At the r²SCAN+rVV10 level, a V$_\text{Ir}^{×}$ center in La$_{2}$MnIr$_{3}$ (space group R$\bar{3}$m) (24 atoms per supercell) shows a DOS near E$_{F}$ (about ±0.4 eV) of 0.652 states/eV per atom, a spin polarisation in the vicinity of the Fermi level of -10.36 %, a net spin magnetic moment per cell of 13.97 μ_B and a maximum spin magnetic moment on a single atom of 3.725 μ_B.
At the LDA (VWN) level, Cr2CoGe (space group F-43m) (remark: doubtful) shows a DOS near E$_{F}$ (about ±0.4 eV) of 1.019 states/eV per atom, a spin polarisation in the vicinity of the Fermi level of 54.90 % and a maximum spin magnetic moment on a single atom of 1.288 μ_B.